Simulation summary

r²SCAN ΔSCF on r²SCAN+rVV10 geometries gives a Hf atom (in Cl2HHfO; bonded to O and 2 Cl, and to 3 O of the surface) of the adsorbed product of the step O-HfCl3* + H2O → O-HfCl2(OH)* + HCl (earlier: HfCl4 binds at O-H and loses Cl as HCl) on hydroxylated m-HfO2(001) at a bridging OH coverage of 7.6 nm⁻² (surface concentration Γ = 0.95 nm⁻²) (remark: its lab check passed, but had no case like this; its calibration, in a metal, may not carry over; the product may have lower forms; less sure for a transition metal in a compound) a core-level Hf 4f7/2 binding energy (from the vacuum level of the adsorbate-free surface, calibrated to one measured line) of 21.89 eV.